VCo in Pm-3m; the RPA on formation and cohesion (on r²SCAN's orbitals) (remark: from ferromagnetic hcp Co); ACFDT-RPA formation energy: -0.06 eV per atom
n = 3 Ruddlesden–Popper Sr4Ti3O10, interstitial chlorine; DFT-r2SCAN (remark: with one O atom pushed out of its site); relaxation volume of one Cl interstitial: 24.2 Å^3
ilmenite-type magnesium metagermanate; optB86b-vdW; total magnetic moment per atom: 0.0 μ_B/atom
Dy3GaO6 in Cmc21; DFT-r2SCAN; crystal density: 8.21 g/cm3; signed distance to the hull of all other phases (positive above): -2 meV/atom
Y3MgZn4 in R-3m; r²SCAN+rVV10; crystal density: 5.44 g/cm3; signed distance to the hull of all other phases (positive above): 35 meV/atom; atomization energy per atom: 3.04 eV per atom; electronic DOS g(E_F): 0.53 per eV per atom
Ba4GaSbO8 in Cmmm; DFT-HSE06; calculated E_g: 4.3 eV
NiGa5 in I4/mcm; DFT-r2SCAN; elongation of the crystal's equilibrium form: 1.1; equilibrium morphology flatness: 1; weighted surface energy γ̄ (Wulff shape): 0.826 J/m²; formation energy of a 5-nanometer particle: -0.051 eV per atom; equilibrium morphology sphericity: 0.96
monoclinic aluminum niobate in C2/m; DD-r²SCANH with spin-orbit coupling; calculated E_g: 6.3 eV
NbW3 in Fm-3m; DFT-r2SCAN; crystal density: 16.40 g/cm3; signed distance to the hull of all other phases (positive above): -7 meV/atom; atomization energy per atom: 7.65 eV per atom; electronic DOS g(E_F): 0.42 per eV per atom
CuBe2GaSe4 in I-42m; r²SCAN+rVV10; ΔE for the lowest-energy site swap of two unlike atoms: 0.20 eV
ordered Ge0.75Si0.25O2 in P3221; DFT-r2SCAN; crystal density: 3.88 g/cm3; signed distance to the hull of all other phases (positive above): 51 meV/atom; atomization energy per atom: 5.32 eV per atom
PbTe5O11 (100) in C2/c; the study of adsorption in HSE06+D4 (starting from r²SCAN's structures); OH adsorption energy (HSE06+D4): 2.02 eV
ordered CdGe0.5Si0.5As2 in I-4; DFT-r2SCAN; compression modulus: 65 GPa
Y2MgGe2 in P4/mbm; DFT-PBEsol; crystal density: 5.31 g/cm3; signed distance to the hull of all other phases (positive above): -30 meV/atom; electronic DOS g(E_F): 0.31 per eV per atom
TaRuP in Pnma; r²SCAN+rVV10; elongation of the crystal's equilibrium form: 1.01; equilibrium morphology flatness: 1.03; relative area of the most exposed facet family in the Wulff construction: 41 %; weighted surface energy γ̄ (Wulff shape): 2.593 J/m²; formation energy of a 5-nanometer particle: -0.580 eV per atom; equilibrium morphology sphericity: 0.95
Mn4FeGa in Cmmm; DFT-r2SCAN; shear modulus G: 68 GPa; Young's modulus: 169 GPa
SbB3O6 in C2; DFT-r2SCAN; ε_elec from r2SCAN: 3.32
C49 hafnium digermanide; DFT-r2SCAN; α_V/3 at 300 K (r2SCAN, full QHA): 10.9 ppm/K; fraction of the positive contribution to thermal expansion canceled by modes with negative Grüneisen parameters at 300 K (r2SCAN): 0.00 %
TiP in P63/mmc; r²SCAN+rVV10; enthalpy of formation: -1.3 eV per atom; vs lab value: formation enthalpy = -283 kJ/mol (hexagonal, 298 K)
Hf7N8 in P-1, slab: large; DFT-r2SCAN; ΔE_ads(NH3) at the r²SCAN level: -0.98 eV
Ba2TiSnO6 in Fm-3m; DFT-HSE06; calculated E_g: 4.6 eV
Bi2TeO6 in Cmce; DFT-r2SCAN; total magnetic moment per atom: 0.0 μ_B/atom
zirconium monogermanide (ZrGe) in Pnma, (211) facet; r²SCAN+rVV10; surface energy per unit area: 1.7 J/m²
Nb15SnC8 in Cm; DFT-r2SCAN; shear modulus G: 112 GPa; Young's modulus: 287 GPa